Computed values

| formula | case | functional | I(5p) character of the hole left by vertical ionisation [%] | In(5s) character of the hole left by vertical ionisation [%] | In(5p) character of the hole left by vertical ionisation [%] | √⟨r²⟩ of the orbital emptied upon vertical ionization [Å] |
|---|---|---|---|---|---|---|
| gaseous InI | name: indium monoiodide | ωB97M-V//ωB97X-D3(BJ) | 53 | 30 | 14 | 2.3 |